Simulation summary

amorphous Ga2O3 (a-Ga2O3), Ga atom (bonded to 4 O; 3.32 Å from the defect) at an O vacancy (charge +2; the missing O was bonded to 3 Ga; nearest metals Ga at 1.7 Å, Ga at 2.0 Å, Ga at 2.8 Å, Ga at 3.3 Å and Ga at 3.3 Å) by HSE06 on r²SCAN geometries (remark: such values missed their lab check; a learned potential made the glass; includes a lasting rearrangement of the glass) => ⁷¹Ga quadrupole coupling constant (C_Q) 11.7 MHz
amorphous In-Ga oxide (In:Ga = 1:2), Ga atom (bonded to 5 O at 1.90 to 1.97 Å), defect-free, quenched sample 8 by LAK on r²SCAN geometries (remark: such values missed their lab check; a learned potential made the glass) => ⁷¹Ga quadrupole coupling constant (C_Q) 15.0 MHz
amorphous mixed oxide of indium, gallium and zinc in the atomic proportions 1:1:2, Ga atom (bonded to 4 O; 3.70 Å from the defect) at an O vacancy (charge 0; the missing O was bonded to 2 In and 1 Ga; nearest metals Ga at 1.5 Å, In at 1.7 Å, In at 2.2 Å, Ga at 3.3 Å and Ga at 3.5 Å) by r²SCAN (remark: such values missed their lab check; a learned potential made the glass) => ⁷¹Ga quadrupole coupling constant (C_Q) -13.8 MHz, electric-field-gradient (EFG) asymmetry η 0.85
amorphous Ga-Zn-O with Ga:Zn = 1:2, Ga atom (bonded to 4 O; 3.62 Å from the defect) at an O vacancy holding two H (charge 0; as two H on metals; the missing O was bonded to 4 Zn; nearest metals Zn at 1.6 Å, Zn at 1.8 Å, Zn at 2.3 Å, Zn at 2.6 Å and Zn at 3.4 Å) by HSE06 on r²SCAN geometries (remark: such values missed their lab check; a learned potential made the glass) => ⁷¹Ga quadrupole coupling constant (C_Q) -13.7 MHz
amorphous mixed oxide of indium, gallium and zinc in the atomic proportions 1:2:1, Ga atom (bonded to 5 O; 3.37 Å from the defect) at an O vacancy (charge +2; the missing O was bonded to 2 Ga and 2 Zn; nearest metals Ga at 2.1 Å, Zn at 2.2 Å, Zn at 2.5 Å, Ga at 2.6 Å and Ga at 3.4 Å) by r²SCAN (remark: such values missed their lab check; a learned potential made the glass) => ⁷¹Ga quadrupole coupling constant (C_Q) 20.7 MHz, electric-field-gradient (EFG) asymmetry η 0.36
amorphous In-Ga-Zn oxide (In:Ga:Zn = 2:1:3), Ga atom (bonded to 4 O; 3.03 Å from the defect) at an O vacancy (charge 0; the missing O was bonded to 2 In and 1 Zn; nearest metals Zn at 1.3 Å, In at 2.1 Å, In at 2.2 Å, Ga at 2.9 Å and Ga at 3.0 Å) by r²SCAN (remark: such values missed their lab check; a learned potential made the glass; the sign means little, as η is near 1) => ⁷¹Ga quadrupole coupling constant (C_Q) 9.7 MHz, electric-field-gradient (EFG) asymmetry η 0.92
amorphous mixed oxide of indium, gallium and zinc in the atomic proportions 2:3:1, Ga atom (neighbours O at 1.87, 1.88, 1.94 and 2.08 Å; H at 1.71 Å; nearest metal Zn at 2.90 Å; 1.71 Å from the defect) at an O vacancy holding one H (charge -1; as H on metal; the missing O was bonded to 1 In and 2 Ga; nearest metals In at 1.8 Å, Ga at 1.8 Å, Ga at 2.4 Å, Zn at 2.8 Å and In at 2.9 Å) by r²SCAN (remark: such values missed their lab check; a learned potential made the glass; metals trap two of the electrons, and in HSE06 such forms are almost never as stable as charge +1) => ⁷¹Ga quadrupole coupling constant (C_Q) 31.8 MHz, electric-field-gradient (EFG) asymmetry η 0.18
amorphous Ga-Zn-O with Ga:Zn = 2:1, Ga atom (bonded to 4 O; 3.52 Å from the defect) at an O vacancy (charge 0; the missing O was bonded to 2 Ga and 2 Zn; nearest metals Zn at 2.1 Å, Ga at 2.2 Å, Ga at 2.2 Å, Zn at 2.3 Å and Ga at 3.5 Å) by r²SCAN (remark: such values missed their lab check; a learned potential made the glass) => ⁷¹Ga quadrupole coupling constant (C_Q) 7.5 MHz, electric-field-gradient (EFG) asymmetry η 0.55